{"formula": "In₄BrClI₂", "sg": "#8", "case": "external pressure of 0.5 GPa", "xc": "PBEsol", "lattice constant a [Å]": 15.18, "lattice constant b [Å]": 4.507, "lattice constant c [Å]": 9.088, "density [g/cm³]": 5.485, "mean distance to the nearest neighbour [Å]": 3.052, "shortest distance from In to its first shell of neighbours [Å]": 2.914}
{"formula": "Fe₃Co₂Pt", "sg": "#10", "case": "(001) in-plane biaxial strain of +1.5%", "xc": "PBE", "lattice constant a [Å]": 2.628, "lattice constant b [Å]": 3.890, "lattice constant c [Å]": 7.466, "density [g/cm³]": 10.57, "mean distance to the nearest neighbour [Å]": 2.455, "shortest distance from Pt to its first shell of neighbours [Å]": 2.603}
{"formula": "CdMnSSe", "sg": "#156", "case": "magnetic moments reversed on every other (0001) plane", "xc": "PBE", "lattice constant a [Å]": 4.197, "lattice constant c [Å]": 6.794, "density [g/cm³]": 4.460, "mean distance to the nearest neighbour [Å]": 2.481}
{"formula": "ScPb₂TaO₆", "sg": "#38", "xc": "PBEsol", "lattice constant a [Å]": 8.086, "lattice constant b [Å]": 5.762, "lattice constant c [Å]": 5.839, "density [g/cm³]": 8.989, "mean distance to the nearest neighbour [Å]": 2.040, "shortest distance from Ta to its first shell of neighbours [Å]": 1.892}
{"formula": "WS₃ (tungsten(VI) sulfide)", "sg": "#113", "case": "external pressure of 1.5 GPa", "xc": "rev-vdW-DF2", "lattice constant a [Å]": 10.96, "lattice constant c [Å]": 3.656, "density [g/cm³]": 4.239, "mean distance to the nearest neighbour [Å]": 2.176, "shortest distance from S to its first shell of neighbours [Å]": 2.133, "longest distance from S to its first shell of neighbours [Å]": 2.307}
{"formula": "CuSn₃O₄", "sg": "#99", "case": "external pressure of 3 GPa", "xc": "r²SCAN+rVV10", "lattice constant a [Å]": 3.778, "lattice constant c [Å]": 8.505, "density [g/cm³]": 6.617, "mean distance to the nearest neighbour [Å]": 2.103, "shortest distance from O to its first shell of neighbours [Å]": 1.928, "longest distance from O to its first shell of neighbours [Å]": 2.223}
{"formula": "GaGeSiO₆", "sg": "#3", "xc": "LDA", "lattice constant a [Å]": 5.240, "lattice constant b [Å]": 5.926, "lattice constant c [Å]": 5.286, "density [g/cm³]": 3.062, "mean distance to the nearest neighbour [Å]": 1.664, "β of the conventional cell [°]": 118.3}
{"formula": "SbVSe4", "sg": "P-6m2", "xc": "PBE+D3(BJ)", "lattice constant a [Å]": 3.469, "lattice constant c [Å]": 12.84, "density [g/cm³]": 6.067, "mean distance to the nearest neighbour [Å]": 2.653}